Computed values

XeF₂ on clean Rh(111), coverage 1.01 per nm², reacted: split into Xe (on Rh) and 2 × F (on Rh), 2 Xe-F bonds opened; vdW-DF2; shortest bond from adsorbate F to surface Rh 2.28 Å